Simulation summary

aqueous conversion of [Hf(C2H5NO2)(OH)2(H2O)3]²⁺ (distorted pentagonal bipyramidal, singlet, ligand bound by 2 carboxyl O, protonated at amine N) to [Hf(C2H5NO2)(OH)2(H2O)5]²⁺ (dodecahedral, singlet, ligand bound by 1 carboxyl O, protonated at amine N), balanced by liquid water; ligand, in any protonation state: glycinate by r²SCAN-D4/SMD//B3LYP-D4 with no outer waters (remark: not checked against measurements) => standard Gibbs energy difference (products − reactants) at 25 °C 22.4 kJ mol⁻¹
w-GaN:Dy with Dy at 4.17% of cation sites, stress-free, one quasi-random Ga46Dy2N48 cell by hybrid DFT (HSE06) (remark: not checked against measurements) => open-circuit longitudinal sound velocity along the c axis 7.74 km s⁻¹
reaction Al(acac)Cl* → Al(acac)* + Cl* on Al-terminated RuAl(100), acac: acetylacetonate by optB88-vdW//rev-vdW-DF2 (remark: this method puts whole depositions too far uphill) => energy of reaction with all species adsorbed separately 0.52 eV
amorphous Si3N4 surface with 4.3 NH2 nm⁻² and 4.3 NH nm⁻², reaction [C5H7O2]* + Ru(EtCp)(dmpd) → dmpd* + [C5H7O2]Ru(EtCp) (Ru(EtCp)(dmpd) = (2,4-dimethylpentadienyl)(ethylcyclopentadienyl)ruthenium) at a full inhibitor layer of acetylacetone (enol) (bound by Hacac + NH2* → C5H7O2* + NH3; 3.4 per nm²), less one molecule per cell,, 1.16 nm² cell by HSE06-D3(BJ)//r²SCAN+rVV10 (remark: not checked against measurements; from a constrained structure, not a true saddle; its edge-sharing tetrahedra may be unusually reactive; one patch of a glass that a learned potential made; the slab has a lower form) => transition-state level, with the zero of energy at the separated reactants 6.46 eV